Simulation summary

Q: What does WC give for the (110) facet of antifluorite Mg2Si (film thickness 9.0 Å)?
A: The electron affinity χ is 3.4 eV.

Q: What does DFT-PBE give for the (100) surface of GeSc2Se2Te2 [Imm2] (5.6 Å film)?
A: The electron affinity χ is 4.1 eV.